Computed values

With r2SCAN-D4//ωB97X-D3(BJ), we obtain for the electron-attachment-induced fragmentation of vapor-phase SnFI into SnF⁻ and neutral I (remark: not checked against measurements) a 0 K thermochemical limit for the reaction of 1.64 eV.